Simulation summary

- amorphous-phase MgAl2O4, one triplet O2 molecule: rev-vdW-DF2 on r²SCAN+rVV10 geometries (remark: not checked against measurements; a learned potential made the glass; the search can miss sites where the gas takes an electron or reacts; in some cells the gas is partly an ion, which semilocal DFT favours) binding energy at the deepest site in the host (free gas as zero, negative if bound, median across 5 cells) 0.72 eV
- amorphous-phase ZnSnO3, one Ne atom: r²SCAN on r²SCAN+rVV10 geometries (remark: not checked against measurements; a learned potential made the glass; in some cells the energy may include a settling of the glass, or a lower site may be missing) binding energy at the deepest site in the host (free gas as zero, negative if bound, median across 3 cells) 0.61 eV
- amorphous GeO2, one NH3 molecule: r²SCAN+rVV10 (remark: not checked against measurements; a learned potential made the glass) binding energy at the deepest site in the host (free gas as zero, negative if bound, median across 5 cells) -1.36 eV, ZPE-corrected solution energy at the most stable site (relative to the free gas, negative if bound, median of 5 cells) -1.20 eV